First-principles data

Formula & Symmetry & System & Functional & Remark & Result \\
\hline
fluorinated α-Al2O3(0001), with 15.3 bridging F per nm² & - & etch step *AlF3 + HCl(g) → *AlF3-Cl + H (on 1 O) (HCl splitting its H-Cl bond), 1.37 nm² cell & ωB97M-V//r²SCAN+rVV10 & not checked against measurements; a surface atom is also pulled from its site; the reacting atom has left the lattice & reaction energy relative to the separated reactants 0.52 eV \\
Co & P6₃/mmc & (0001) cleavage through a layer of substitutional Zr on Co sites, Γ_Zr = 4.78 nm⁻² (1 per 4 primitive 2D cells), cell charge q = 0, cleavage between atomic planes spaced by 1.98 Å, pre-cleavage state with Zr in the host & DFT-PBEsol & - & q_Bader(Zr) 1.26 e; shortest Zr-Co interatomic distance 2.457 angstrom; magnetic moment on the Zr atom 0.26 Bohr magnetons; length increase ΔL perpendicular to the sheet 0.26 angstrom \\
formation of neutral [Hf(OH)₄(H₂O)₂] plus H₂O and H⁺ from the [Hf(OH)₃(H₂O)₄]⁺ cation in water & - & - & ωB97M-V/C-PCM//B3LYP-D4 with no outer waters and a literature proton hydration energy & the same calculation in ωB97M-V/SMD missed its lab check & pKa (25 °C) -1.6 \\
gaseous HfCl3(OMe) & - & name: trichloro(methoxo)hafnium & binary-encounter-Bethe (BEB) theory on Hartree-Fock orbitals with an ωB97M-V threshold & not checked against measurements; Hartree-Fock's electronic state may differ from DFT's & total cross section for ionization by electron impact at 100 eV 16.0 Å²; total cross section for ionization by electron impact at 200 eV 12.8 Å²; total cross section for ionization by electron impact at 500 eV 7.52 Å²; total cross section for ionization by electron impact at 1000 eV 4.56 Å² \\